compound  space group  case  theory  remark  result
alpha-Al2O3  R-3c  Ta at the Al position, charge 0, spin 1, about C3 symmetry, nucleus: O with 4 Al at 1.86 to 2.00 Å, 3.22 Å from the atom with the most spin, mean of 3 alike  r2SCAN on HSE06 geometries  in a test radical the isotropic part was over 25% off the all-electron value  isotropic ¹⁷O HFCC -1.58 MHz; anisotropic ¹⁷O hyperfine coupling constant b (A∥ = a + 2b) -0.60 MHz
monoclinic ZrO2  P2_1/c  Ca at the Zr position complexed with Cl at the O position, charge -2, spin 1/2, on the O site with 3 Zr at a mean 2.09 Å, about C1 symmetry, nucleus: O with 4 Zr at 2.13 to 2.23 Å, 2.16 Å from the atom with the most spin  PBEsol on HSE06 geometries  -  isotropic ¹⁷O HFCC 1.00 MHz; anisotropic ¹⁷O hyperfine coupling constant b (A∥ = a + 2b) -2.47 MHz; ¹⁷O NQCC -0.92 MHz; Voronoi spin population of the atom 0.035 electrons
HfZrO4  Pc  W on Hf's site next to a vacancy of O, polar orthorhombic phase, Hf and Zr in alternate (001) planes, charge +1, spin 1/2, on the O site with 2 Hf and 2 Zr at a mean 2.19 Å, about C1 symmetry, nucleus: O with 1 W at 2.03 Å, 1 Zr at 2.11 Å and 1 Hf at 2.12 Å, 2.03 Å from the atom with the most spin  r2SCAN on HSE06 geometries  in a test radical the isotropic part was over 25% off the all-electron value  isotropic ¹⁷O HFCC 2.12 MHz; anisotropic ¹⁷O hyperfine coupling constant b (A∥ = a + 2b) -3.10 MHz
monoclinic HfO2  P21/c  In on Hf's site next to Ti on Hf's site, charge 0, spin 1/2, about C1 symmetry, nucleus: O with 1 Ti at 1.89 Å and 2 Hf at 2.15 to 2.19 Å, 2.59 Å from the atom with the most spin  r2SCAN on HSE06 geometries  a lower, rearranged state exists; in a test radical the isotropic part was over 25% off the all-electron value  isotropic ¹⁷O HFCC -19.3 MHz; anisotropic ¹⁷O hyperfine coupling constant b (A∥ = a + 2b) -15.8 MHz